DFT results

clean TiO$_{2}$ anatase (101), ordered monolayer of the carboxylic acid C12H24O2 (R-COOH → RCOO* + H*, R = undecyl, H* on a surface anion), 3.45 molecules per nm², 2 per cell; BEEF-vdW on rev-vdW-DF2 geometries (remark: not checked against measurements); reaction energy per molecule (from the uncoated surface and the gas, negative if favourable): -1.58 eV
gaseous Ru(CO)3(PH3)⁺, doublet, cation of: tricarbonyl(phosphine)ruthenium; ωB97X-D3(BJ); largest C-Ru-P angle: 180 degrees
amorphous In-Ga mixed oxide with a molar In-to-Ga ratio of 1:5, Ga atom (neighbours O at 1.86, 1.87 and 1.92 Å; H at 1.53 Å; nearest metal Ga at 2.94 Å; 1.53 Å from the defect) at interstitial H (charge -1; as H on metal; nearest metals Ga at 1.5 Å, Ga at 2.5 Å, In at 2.5 Å, Ga at 3.0 Å and Ga at 3.2 Å); r2SCAN (remark: such values missed their lab check; a learned potential made the glass; usually not the lowest form at this charge; includes a lasting rearrangement of the glass); quadrupole coupling C_Q of ⁷¹Ga: -33.9 MHz; field-gradient asymmetry η: 0.69
amorphous organosilicate dielectric (SiCOH) averaging 0.67 methyl groups per silicon atom (simulated as Si$_{27}$C$_{18}$O$_{45}$H$_{54}$), reaction Si-CH3 + HCl → Si-Cl + CH4 of one molecule with one Si-CH3 bond, at the bond with the lowest transition state found; r2SCAN+rVV10 (remark: barely checked against measurements; the glass is a bond-switching model; probably about 0.2 eV too low, to judge by coupled cluster on molecules); activation barrier (from the molecule's lowest state beside the bond): 1.64 eV
an O vacancy in a stack of amorphous HfO2 between TiN(001) electrodes with 5.2 more O per nm², 2.1 Å from the electrode's outer plane at interface 2, at a site bonded to 2 Hf + 1 Ti, 8.6×10¹³ per cm²; r2SCAN (remark: one site in one model; includes another atom's leaving its site); number of Bader electrons that the electrode gains from the defect: 0.80; shortest distance across the vacancy, Hf-Hf: 3.59 Å
polar orthorhombic (Pca21) ZrO$_{2}$ with Te on 6.25% of the cation sites, stress-free, one quasi-random Zr30Te2O64 cell, uniform polarization reversal through the tetragonal structure; PBEsol (remark: not checked against measurements); switching barrier: 54.3 meV per formula unit; energy of the reversed state relative to the start, with the dopants left in place: 2.3 meV per formula unit; spontaneous polarization (half the charge switched along c): 50.5 μC/cm²
amorphous InGaZnO4, In atom (neighbours O at 2.10, 2.10, 2.12, 2.22 and 2.33 Å; nearest metal Zn at 2.95 Å; 2.51 Å from the defect) at an O vacancy (charge +1; the missing O was bonded to 1 In and 3 Ga; nearest metals Ga at 2.0 Å, Ga at 2.3 Å, Ga at 2.4 Å, In at 2.5 Å and Ga at 3.7 Å); LAK on r2SCAN geometries (remark: not checked against measurements; a learned potential made the glass; it may ionize in a larger cell; the isotropic part lacks core polarization; this form is never the stable one in HSE06); isotropic ¹¹⁵In hyperfine coupling: 84.0 MHz; principal ¹¹⁵In hyperfine value (smallest in size): 81.0 MHz; principal ¹¹⁵In hyperfine value (middle in size): 82.0 MHz; principal ¹¹⁵In hyperfine value (largest in size): 90.0 MHz
amorphous Si$_{3}$N$_{4}$, surface groups: 4.3 NH$_{2}$/nm² + 4.3 NH/nm², MoO2Cl2 adsorbed on a full inhibitor layer of butyltrihydroxysilane (bound by Si(nBu)(OH)3 + NH2* → SiC4H11O3* + NH3; 3.4 per nm²), 1.16 nm² cell; optB88-vdW//r2SCAN+rVV10 (remark: not checked against measurements; one patch of a glass that a learned potential made; the slab has a lower form); molecular adsorption energy (negative if bound): -0.59 eV